Calculated properties

RPBE gives RhCoAl2 (P4/mmm) (ε_[100] = +0.75%, uniaxial) a softest optical mode frequency at q = 0 (negative if unstable) of 156.4 cm⁻¹. SevenNet-0 (machine-learned potential) predicts that CaSrZr2O6 (P4/mmm) has a softest optical mode frequency at q = 0 (negative if unstable) of -148.0 cm⁻¹. PBEsol gives a nanosheet of ZrTiTe4 (biaxial in-plane strain ε = +2.4%) (remark: doubtful) a softest optical mode frequency at q = 0 (negative if unstable) of -118.6 cm⁻¹. MACE-MPA-0 (machine-learned potential) predicts that Ti3NbC4 (R-3m) has a softest optical mode frequency at q = 0 (negative if unstable) of 146.6 cm⁻¹.